First-principles data

transition state of OH⁻-mediated Sc-O bond scission in ScCl2(H2O)-OSc(OH)2(H2O) (a Sc2O3 cluster model) in aqueous solution, 3 further explicit waters, etchant at 1 mol/L, hydrolysis; at this point: Sc-O breaks / ωB97M-V/SMD//B3LYP-D4 / Wiberg bond index of the Sc–O bond to the leaving group 0.06 / net atomic charge of the scandium centre from intrinsic atomic orbitals 1.19 e / IAO-derived partial atomic charge on the O being displaced -0.85 e
2nd TS of Sc-O scission in Sc2O3 wet etching (etchant HF, water solvent, cluster model Sc(OH)F(H2O)-OSc(OH)2(H2O)), 3 further explicit waters, etchant at 1 mol/L, a path on which the metal first binds the new group; at this point: Sc-O breaks / ωB97M-V/SMD//B3LYP-D4 / Wiberg bond index of the Sc–O bond to the leaving group 0.06
second TS of Sc-O bond breaking in the Sc-silicate model cluster Sc(OH)2(H2O)-OSi(OH)3 by H3PO4 in aqueous solution, 3 further explicit waters, etchant at 1 mol/L, a path on which the metal first binds the new group; at this point: H transfer / ωB97M-V/SMD//B3LYP-D4 / Wiberg bond index of the Sc–O bond to the leaving group 0.34 / net atomic charge of the scandium centre from intrinsic atomic orbitals 1.34 e / IAO-derived partial atomic charge on the O being displaced -0.96 e